| Crystal | Theory | Isotropic Young's modulus [GPa] | Elastic constant C11 [GPa] | Elastic constant C33 [GPa] | experiment |
|---|---|---|---|---|---|
| B1 cesium fluoride | DFT-r2SCAN | 28.3 | 51.2 | 51.2 | Young's modulus 25.41 GPa (NaCl structure, polycrystal, 298 K, Voigt-Reuss-Hill average of single-crystal constants, from single-crystal elastic constants), C11 44.06 GPa (NaCl structure, single crystal, 298 K, adiabatic, ultrasonic) |